With r²SCAN ΔSCF on r²SCAN+rVV10 geometries, we obtain for an N atom (in C8H27MoN4; bonded to 2 C and Mo) of reacted Mo(NMe2)4 (turned into C8H27MoN4 (with H3 from the slab, on O)) on O-terminated TiN(111) (1 ML of O on the sites of the next N layer, with H on one third of the O atoms) (coverage 1.08 per nm²) (remark: not checked against measurements; an idealized termination; other products may be lower) an initial-state part of the N 1s shift (relative to N bonded to 2 C and Mo in gaseous Mo(NMe2)4, after adding the adsorbate-free surface's work function) of 1.13 eV. With r²SCAN+rVV10, we obtain for the reaction Hf(NMe2)4 → Hf(NMe2)3* + NMe2* (Hf(NMe2)4 = tetrakis(dimethylamido)hafnium) at a full inhibitor layer of acetic acid (bound by AcOH → C2H3O2* + ½ H2; 6.8 per nm²) on clean (0001) surface of cobalt (1.47 nm² cell) (remark: not checked against measurements; a structure isn't fully relaxed; from a constrained structure, not a true saddle; the inhibitors move aside, over an unknown barrier) a transition-state energy (relative to the separated reactants) of 2.52 eV and an activation barrier (from the adsorbed state) of 2.99 eV. Calculations on the gas-phase dissociative ionization e⁻ + SnMe3(NEt2) → SnMe3⁺ + NEt2 + 2 e⁻ with ωB97M-V//ωB97X-D3(BJ) (remark: not checked against measurements) yield a thermochemical threshold energy at 0 K of 9.00 eV. With scalar-relativistic MP2, we obtain for the isolated neutral Y–Pd diatomic system (lowest electronic state found, relative to the separate atoms) (remark: not checked against measurements) an interaction energy (1.5 Å apart) of 14.13 eV, an interaction energy (1.6 Å apart) of 7.007 eV, an interaction energy (1.8 Å apart) of -0.166 eV, an interaction energy (2 Å apart) of -2.794 eV and an interaction energy (2.2 Å apart) of -3.506 eV. With GGA-PBEsol, we obtain for S on the Si site at the (111) twin boundary in MnP-type NiSi (one solute atom per 1.14 nm²) (remark: not checked against measurements; the cut leaves faces that lie above the crystal's plain ones) a Rice-Wang change in the work of separation per solute atom (negative if embrittling) (solute left where the cleavage finds it) of -1.11 eV. Calculations on the breaking of the Si–H bond in Si(OH)F2-H by aqueous HF2⁻ (3 further explicit waters, etchant at 1 mol/L, associative path) with PBE0-D3(BJ)/SMD//B3LYP-D4 (remark: this method missed its lab check; in ωB97M-V/SMD it lies below a neighboring minimum, so is no barrier from that side) yield a Gibbs energy of the first transition state relative to the separated reactants (Si-F forms, 25 °C) of 19.2 kJ/mol. Calculations on an inhibitor layer of tris(dimethylamino)(methyl)silane (bound by SiMe(NMe2)3 → SiC5H15N2* + C2H6N*) on clean (110) surface of tungsten (1.48 nm² cell) with RPBE//r²SCAN+rVV10 (remark: r2SCAN+rVV10 missed its lab check on layers' densities and losses) yield a reaction energy per added molecule (from 0 to 0.7 per nm²) of -0.94 eV, a reaction energy per added molecule (from 0.7 to 1.3 per nm²) of 1.16 eV and a reaction energy per added molecule (from 1.3 to 2 per nm²) of 8.07 eV. Calculations on an O atom (bonded to 2 In and 2 Zn at 1.95 to 2.35 Å) in amorphous In-Ga-Zn oxide (In:Ga:Zn = 5:1:3) (defect-free, quenched sample 4) with r²SCAN with semicore states (remark: such values missed their lab check; a learned potential made the glass) yield a quadrupole coupling C_Q of ¹⁷O of 2.29 MHz. With r²SCAN, we obtain for an O atom (bonded to 2 In and 1 Ga; 1.91 Å from the defect) at interstitial H (charge -1; as a hydroxyl; nearest metals Ga at 2.3 Å, Zn at 2.4 Å, In at 2.6 Å, Zn at 2.9 Å and In at 3.0 Å) in low-density a-InGaZnO4 model with ρ = 4.75 g·cm⁻³ (remark: such values missed their lab check; a learned potential made the glass; metals trap two of the electrons, and in HSE06 such forms are almost never as stable as charge +1) a quadrupole coupling C_Q of ¹⁷O of 4.68 MHz and a field-gradient asymmetry η of 0.67. With HSE06-D3(BJ)//r²SCAN+rVV10, we obtain for the reaction SiH2Cl* + H* → SiH2* + HCl(g) (elimination from an adsorbed fragment; the group's Cl leaves with the other site's H) at two bonded surface atoms (Ge-SiH2Cl and Ge-H) on otherwise H-saturated Ge(110) (1.36 nm² cell) (remark: not checked against measurements) an activation barrier of 2.30 eV. With LAK, we obtain for MoPt2-type VNi2 (remark: not checked against measurements) a Fermi surface area summed over both spins of 43.9 Å⁻², a mean Fermi velocity of 4.15 ×10⁵ m/s and a density of states at the Fermi level of 0.804 states/(eV atom). Calculations on an ordered monolayer of the silanetriol C12H28O3Si (O-H* + R-Si(OH)3 → O-Si(OH)2R* + H2O, R = dodecyl) on α-SiO2(0001) (quartz) bearing 9.7 geminal Si-OH groups per nm² (3.25 molecules per nm², 2 per cell) with rev-vdW-DF2 (remark: the silanes aren't cross-linked) yield a number of gauche bonds in the tails of 1 per cell, a mean number of bonds to the surface of 1 per molecule and a mean bond length from the molecule's Si to the surface's O of 1.69 Å.